Calculated properties

We ran rev-vdW-DF2 on monoclinic ZnSn2GeO4 (space group Cm, monoclinic) (2 GPa) and found that its cell volume per atom is 14.6 Å^3/atom.
When trigonal Mg2CdZn3O6 (space group P3m1, trigonal) is calculated with MACE-MPA-0 (machine-learned potential) (remark: without LO-TO splitting), the highest Γ-point phonon frequency is 558 cm-1.
When tetragonal Ga7AlP8 (space group P-4m2, tetragonal) (in the Ga7AlAs8 lattice) is calculated with PET-OMat-S (machine-learned potential) (remark: without LO-TO splitting), the highest Γ-point phonon frequency is 393 cm-1.
When KBiO2 (space group R-3m) is calculated with r2SCAN meta-GGA, the volumetric mass density is 6.675 g/cm3, the mean nearest-neighbour distance is 2.518 Å, the unit-cell parameter a is 3.592 Å, the c is 18.71 Å and the mean bond length between the K site and its 6 nearest neighbours is 2.778 Å.
We ran DFT-LDA on spinel CuGa2O4 (space group Fd-3m) and found that its electronic density of states near the Fermi level (within about 0.4 eV) is 0.497 states/eV per atom, its spin polarization around the Fermi energy is -56.78 % and its largest local magnetic moment (spin contribution) is 0.542 μ_B.
When monoclinic Na2H2SbCl (space group Pm, monoclinic) (1 GPa) is calculated with DFT (PBE), the theoretical electronic band gap is 0.37 eV.
When rhombohedral Th2Sn3Bi3 (space group R-3m, rhombohedral) ([0001] axis strained uniaxially by -1.5%) is calculated with r2SCAN meta-GGA, the unit-cell parameter a is 6.903 Å, the c is 16.55 Å, the volumetric mass density is 10.55 g/cm3, the mean nearest-neighbour distance is 3.403 Å, the min. Bi–1NN distance is 3.403 Å and the longest Bi–X distance (X = first-shell neighbor) is 3.451 Å.
When Pb2SnS2Se (space group I4mm) (+1% uniaxial strain along [100]) is calculated with DFT (PBEsol), the c is 17.74 Å, the volumetric mass density is 7.178 g/cm3, the mean nearest-neighbour distance is 2.890 Å, the min. Se–1NN distance is 2.970 Å, the longest Se–X distance (X = first-shell neighbor) is 3.052 Å and the mean transverse strain ε_trans is -0.322 %.
We ran PET-OMat-S (machine-learned potential) on tetragonal NiCuAl (space group I4mm, tetragonal) ((100)-plane biaxial strain: -1%) and found that its E(ε) − E(0) is 0.326 meV/atom and its average in-plane stress (tensile positive) is -0.330 GPa.
We ran DFT (PBEsol) on Sr2RuO2S2 (space group Imm2) (+1% biaxial strain in the (001) plane) and found that its cell volume per atom is 18.0 Å^3/atom.
We ran r2SCAN meta-GGA on trigonal LaScAl2O6 (space group P-3m1, trigonal) and found that its cell volume per atom is 11.8 Å^3/atom.
We ran DFT (PBE) on monoclinic Be2ZnCdO4 (space group Pm, monoclinic) ([100] axis strained uniaxially by -1%) (remark: doubtful) and found that its harmonic mean of the directional hole effective masses is 1.010 m_0.
We ran DFT (PBE) on orthorhombic SnHfSiO6 (space group P2221, orthorhombic) (ordered P2221 structure with 100% unlike-atom pairs) and found that its enthalpy of formation is -2.46 eV/atom.
When hexagonal Zn2FeGaO5 (space group P63/mmc, hexagonal) is calculated with r2SCAN meta-GGA, the net magnetic moment μ is 0.56 μB per atom.
When tetragonal YInN2 (space group P4/mmm, tetragonal) is calculated with r2SCAN meta-GGA, the cell volume per atom is 13.8 Å^3/atom.
When cubic Cu4Mg4AsP3 (space group P-43m, cubic) is calculated with r2SCAN meta-GGA, the harmonic mean of the directional hole effective masses is 0.246 m_0.